{"compound": "NaInSi", "space_group": "P4/nmm", "method": "PBEsol", "computed VBM–CBM gap [eV]": 0.0}
{"compound": "Cd8SeTe7", "space_group": "P-42m, #111", "method": "PET-MAD-S 1.6 (machine-learned potential)", "remark": "without LO-TO splitting", "highest phonon wavenumber at q = 0 (without LO–TO splitting) [cm⁻¹]": 166}
{"compound": "ZnBa2O2ClBr", "space_group": "I4mm, #107", "method": "LDA", "electron effective mass m* [m0]": 0.34}
{"compound": "CsNaSe", "space_group": "P42/mmc", "method": "revM11", "computed smallest valence-to-conduction band gap at the same k-point [eV]": 5.913}
{"compound": "In3V4", "space_group": "P6/mmm, #191", "method": "MACE-MPA-0 (machine-learned potential)", "remark": "not the ground state", "compression modulus [GPa]": 86}
{"compound": "wurtzite magnesium selenide", "space_group": "P63mc, #186", "system": "biaxial ε∥ = -1%, (0001) plane", "method": "evGW0@PBEsol", "computed VBM–CBM gap [eV]": 4.4, "experiment": "unstrained MgSe (zincblende, F-43m): band gap = 4.0 eV"}
{"compound": "Zn2CdS3", "space_group": "Imm2, #44", "method": "HSE06", "computed smallest valence-to-conduction band gap at the same k-point [eV]": 2.772}
{"compound": "Ti3Pt2Si", "space_group": "P4/mmm", "system": "on the lattice of Ti3Pt2Ga", "method": "HSE06", "electronic density of states near the Fermi level (within about 0.2 eV) [states/eV per atom]": 0.598}
{"compound": "ZnCdMgS3", "space_group": "P63mc, #186", "method": "HSE06", "computed VBM–CBM gap [eV]": 2.9}
{"compound": "NaTl3Br4", "space_group": "Cmmm", "system": "+1% uniaxial strain along [010]", "method": "LDA", "computed smallest valence-to-conduction band gap at the same k-point [eV]": 1.912}
{"compound": "AlCu2Sr", "space_group": "P63/mmc, #194", "method": "HSE06", "volume [Å^3/atom]": 22}
{"compound": "HfZrMoRh", "space_group": "P4mm", "method": "PET-OMat-S (machine-learned potential)", "VRH shear modulus G [GPa]": 50.13, "E_Hill [GPa]": 136.2, "elastic stiffness constant C11 [GPa]": 230.9, "elastic stiffness constant C12 [GPa]": 146.4, "elastic stiffness constant C13 [GPa]": 104.6, "elastic stiffness constant C33 [GPa]": 267.1}